First-principles data

CdSnAsP (Cc, No. 9)
functional: r2SCAN+rVV10
one-dimensional rms displacement of Cd atoms at 0 K: 0.046 Å
one-dimensional rms displacement of Sn atoms at 0 K: 0.039 Å
one-dimensional rms displacement of As atoms at 0 K: 0.043 Å
one-dimensional rms displacement of P atoms at 0 K: 0.051 Å

GaAlS3 (Cc, No. 9)
functional: r²SCAN
one-dimensional rms displacement of Ga atoms at 0 K: 0.044 Å
one-dimensional rms displacement of Al atoms at 0 K: 0.053 Å
one-dimensional rms displacement of S atoms at 0 K: 0.054 Å